{"formula": "Zn₄CdTe₄Se", "sg": "#44", "case": "point defect Rh_{Zn}", "xc": "the study of a defect in HSE06 (with r2SCAN+rVV10's lattice and size correction)", "defect's donor level by HSE06, below the conduction-band bottom [eV]": 1.93, "defect's acceptor level by HSE06, above the valence-band top [eV]": 1.22, "defect's deepest level by HSE06, from the nearer band edge [eV]": 0.82}
{"formula": "Al₂ZnGeN₄", "sg": "#121", "case": "point defect Mn_{Zn}", "xc": "the study of a defect in HSE06 (with r2SCAN's lattice and size correction)", "defect's donor level by HSE06, below the conduction-band bottom [eV]": 3.41, "defect's deepest level by HSE06, from the nearer band edge [eV]": 0.84}